Calculated properties

MnCoPtAl in F-43m, cubic
functional: DFT-r2SCAN
nearest-neighbour Co–Al distance: 2.58 Å
nearest-neighbour Mn–Co distance: 2.58 Å
nearest-neighbour Mn–Pt distance: 2.58 Å

HfPdAuZn in F-43m
functional: DFT-r2SCAN
nearest-neighbour Hf–Au distance: 2.79 Å
nearest-neighbour Hf–Pd distance: 2.79 Å
nearest-neighbour Pd–Zn distance: 2.79 Å

IrInSn2 in Cmcm, orthorhombic
functional: DFT-r2SCAN
nearest-neighbour Ir–In distance: 2.78 Å
nearest-neighbour Ir–Sn distance: 2.79 Å

LaAg2Si2 in I4/mmm, tetragonal
functional: DFT-r2SCAN
dNN(Si–Si): 2.34 Å
nearest-neighbour Ag–Si distance: 2.62 Å
nearest-neighbour La–Si distance: 3.27 Å

CaAu6Zn4 in P-6m2, hexagonal
functional: DFT-r2SCAN
nearest-neighbour Au–Zn distance: 2.55 Å
nearest-neighbour Ca–Au distance: 3.23 Å

PtCu4Au5 in P4/mmm, tetragonal
functional: DFT-r2SCAN
nearest-neighbour Cu–Au distance: 2.66 Å
nearest-neighbour Pt–Au distance: 2.85 Å

BaAg5Al2 in Immm, orthorhombic
functional: DFT-r2SCAN
nearest-neighbour Ag–Al distance: 2.60 Å
nearest-neighbour Ba–Al distance: 3.51 Å

MgMo2O2(PO4)2 in P1, triclinic
functional: r2SCAN+U
nearest-neighbour P–O distance: 1.51 Å
nearest-neighbour Mo–O distance: 1.77 Å
nearest-neighbour Mg–O distance: 1.95 Å

PbSn5Cl12 in C2/m, monoclinic
functional: r2SCAN+rVV10
nearest-neighbour Sn–Cl distance: 2.86 Å
nearest-neighbour Pb–Cl distance: 2.90 Å

Pt2AgGa in P4/mmm, tetragonal
functional: DFT-r2SCAN
nearest-neighbour Pt–Ga distance: 2.60 Å
dNN(Ag–Ag): 2.89 Å

Y3Pt5Cu2 in P4/mbm, tetragonal
functional: DFT-r2SCAN
nearest-neighbour Pt–Cu distance: 2.53 Å
nearest-neighbour Y–Cu distance: 2.78 Å
nearest-neighbour Y–Pt distance: 2.92 Å

Hf2Be17 in P63/mmc, hexagonal
functional: DFT-r2SCAN
dNN(Be–Be): 2.10 Å
nearest-neighbour Hf–Be distance: 2.59 Å